DFT results

Within EAM (force field), WTa6 [Fmmm] is found to have a bulk elastic modulus of 206 GPa.